DFT results

crystal; symmetry; functional; remark; heat of formation [eV per atom]
SnZrWSe6; P3m1; rev-vdW-DF2; -; -0.59
TiCr6Ge6; P6/mmm, No. 191; PBE; -; -0.12
Ba2ZrTiO6; Fm-3m; SevenNet-l3i5 (machine-learned potential); -; -3.16
CSiGe; Cm, No. 8; r2SCAN+SOC; doubtful: it includes the strain energy of another functional's geometry; 0.39
La2FeAlO6; P4/mmm, No. 123; PBEsol; doubtful: it includes the strain energy of another functional's geometry; -2.87
HfTaCSn; P3m1, No. 156; PBEsol; -; 0.55
K2AgFeF6; Fm-3m, No. 225; LDA; doubtful: it includes the strain energy of another functional's geometry; -2.54
Cd5HgS6; Cm, No. 8; r²SCAN; -; -0.69
CuAl3; P-3m1, No. 164; PBEsol; -; -0.03
ilmenite-type ZnSnO3; R-3; PBEsol; -; -1.59
YLuO3; P3m1, No. 156; revTPSS; -; -3.62
AuGaSSe; P-6m2, No. 187; optB88-vdW; doubtful: it includes the strain energy of another functional's geometry; -0.15
PdNiSi2; Pmn2_1, No. 31; MACE-MPA-0 (machine-learned potential); -; -0.49
TiPtS4; P2/m, No. 10; PBE+D3(BJ); -; -0.85
In4AlSbPAs5; Cm, No. 8; PET-MAD-S 1.6 (machine-learned potential); -; -0.26
NbCd3; Pm-3m, No. 221; PET-OMat-S (machine-learned potential); -; 0.13